First-principles data

* Nb3Te (space group Pm-3n), P substituting for Te, 1 in 8: GGA-PBEsol mean density of states in a window of roughly ±0.4 eV centred on EF 0.491 states/eV per atom